compound	space group	method	result
Bi2In4S9	P21/m	HSE06 hybrid DFT	calculated energy gap 2.47 eV
intermetallic CaY3Mg6	P21/m, no. 11	r2SCAN meta-GGA	B0 38 GPa
PdF3	Pnma	r2SCAN meta-GGA	average QTAIM charge of Pd 1.67 e; average QTAIM charge of F -0.56 e
TaAu4Zn5	P4/mmm	r2SCAN meta-GGA	average Bader volume per Ta atom 17.4 Å^3; average Bader volume per Au atom 19.5 Å^3; average Bader volume per Zn atom 12.2 Å^3
intermetallic Zn2Ga8Sn	Cmmm, no. 65	r2SCAN meta-GGA	average Bader volume per Zn atom 17.1 Å^3; average Bader volume per Ga atom 20.1 Å^3; average Bader volume per Sn atom 26.9 Å^3
barium indium ruthenium oxide Ba2InRuO6	P-3m1, no. 164	r2SCAN shifted to the HSE06 gap	calculated energy difference ΔE (absorption onset minus band gap) 0.29 eV; direct optical absorption onset E_onset at 10 μm⁻¹ 3.08 eV; direct-transition absorption coefficient α(589 nm) 0.00 per μm; theoretical maximum power conversion efficiency of a 0.5 μm thick solar cell from direct absorption 6.3 %
intermetallic NbRu4Sn3	I4/mmm, no. 139	r2SCAN meta-GGA	B0 210 GPa
vanadium zinc carbide V2ZnC	P63/mmc, no. 194	r2SCAN meta-GGA	Zn NQCC (absolute value) 20.2 MHz; highest ν_NQR(Zn) 6.05 MHz; electric field gradient Vzz at C 0.19 ×10²¹ V/m²; ηQ(C) 0.00
C16H14CaN2O4	C2/c, no. 15	r2SCAN+rVV10	N NQCC (absolute value) 4.44 MHz; highest ν_NQR(N) 3.56 MHz
intermetallic Hf4Fe3Cu	P4/mmm, no. 123	r2SCAN meta-GGA	average QTAIM charge of Hf 1.28 e; average QTAIM charge of Fe -1.30 e; average QTAIM charge of Cu -1.19 e
barium rhodium iodide Ba4RhI4	C2/m, no. 12	r2SCAN+rVV10	interband ε2 at 0.5 eV 9.0; interband ε2 at 0.75 eV 3.3; interband ε2 at 1 eV 1.2; interband ε2 at 1.25 eV 1.0; interband ε2 at 1.5 eV 0.99; interband ε2 at 2 eV 3.8
Fe6RhPd5	Immm	r2SCAN meta-GGA	calculated energy gap 0.00 eV